crystal, space group, system, method, result
rhombohedral MgNbN₂, R3̄m, -, r2SCAN, density 5.78 g/cc; cohesive energy (E_coh) 5.65 eV/atom; electronic DOS g(EF) 0.30 per eV per atom
trigonal LuCuTe₂, P3m1, -, r²SCAN+rVV10, volume per atom 26.9 Å3/atom
WRePt2, P4/mmm, "wavelength: 633, thickness: 10", "PBE, for the best-conducting or the mean polarisation", energy of the lowest-lying plasmon mode for the most conducting or the mean polarization 13.73 eV
orthorhombic Ho₂CoGe₆, Amm2, -, "PBEsol, quasi-harmonic to first order", linear thermal expansivity α averaged from 300 K to 1000 K using the PBEsol functional 13.1 ppm/K; average linear thermal expansion coefficient at room temperature (PBEsol) 12.6 ppm/K; GGA-PBEsol mean Grüneisen coefficient at room temperature 1.63; (∂P/∂T)_V at room temperature from PBEsol 3.53 MPa/K
hexagonal CaGa₂N₂, P6̄m2, -, HSE06, E_form -0.60 eV/atom
LaB2O4Cl, P-1, -, r2SCAN, low-frequency dielectric constant 10.1
KIrTe2, R-3m, -, r²SCAN+rVV10, magnetic moment per atom 0.00 μB/atom
hexagonal RhSeBr, P6₃mc, -, r²SCAN with independent particles and HSE06's gap, theoretical maximum solar cell efficiency for a film 50 nm thick 12.5 %